With r2SCAN shifted to the HSE06 gap, we obtain for filled skutterudite NpFe$_{4}$P$_{12}$ a linear absorption coefficient (direct transitions, 589 nm) of 10 per μm and an ideal PCE at 0.5 μm absorber thickness (direct transitions only) of 17.5 %.
Calculations on ordered Mg$_{0.25}$Cd$_{0.75}$S (space group P$\bar{4}$3m) with r2SCAN+rVV10 shifted to the HSE06 gap yield a linear absorption coefficient (direct transitions, 589 nm) of 0.00 per μm and an ideal PCE at 0.5 μm absorber thickness (direct transitions only) of 8.4 %.